First-principles data

At the r²SCAN+rVV10 level, a free-standing (011) film of 5 cation layers cut from non-polar orthorhombic (Pbcn) ZrO2 (indexed on a 5.0 × 5.6 × 5.2 Å cell, bare) (remark: not checked against measurements; the Pbcn crystal isn't quite a minimum; it may have no barrier to the lower form; only metastable) shows a surface stress f along the 5.03 Å cell axis (f > 0 for tension) of 0.66 N/m, a surface stress component perpendicular to the 5.03 Å axis (positive in tension) of -0.72 N/m and an absolute shear surface stress along the 5.03 Å lattice vector of 0.01 N/m.